DFT results

Crystal  Symmetry  Method  Remark  Result
rhombohedral Ga$_{2}$Sc$_{3}$N$_{5}$  R3m  r2SCAN+D3(BJ)-ATM  -  hole mass (harmonic mean over directions) 0.799 m_e
monoclinic SrMg$_{5}$Te$_{6}$  C2/m  GGA-PBEsol  -  hole mass (harmonic mean over directions) 0.335 m_e; shear modulus (Hill average) 27.47 GPa; Young's modulus (Hill average) 68.74 GPa; Poisson's ratio (Hill average) 0.251; longitudinal speed of sound in a polycrystal 4.102 km/s
ZnGa2O4  Cmcm  PBEsol+D3  -  hole mass (harmonic mean over directions) 1.374 m_e
trigonal Zn$_{3}$Se$_{2}$Te  P3m1  r2SCAN+SOC  -  hole mass (harmonic mean over directions) 0.268 m_e
Ga5P4Sb  I-4m2  optB88-vdW  -  hole mass (harmonic mean over directions) 0.122 m_e
zinc metaborate (ZnB2O4)  Cccm  GGA-PBEsol  doubtful  hole mass (harmonic mean over directions) 4.881 m_e
tetragonal BAl$_{4}$As$_{4}$Sb  I$\bar{4}$m2  MS-PBEl  -  hole mass (harmonic mean over directions) 0.383 m_e
rhombohedral Hg$_{2}$Zn$_{2}$Se$_{3}$Te  R3m  mTASK  -  hole mass (harmonic mean over directions) 0.176 m_e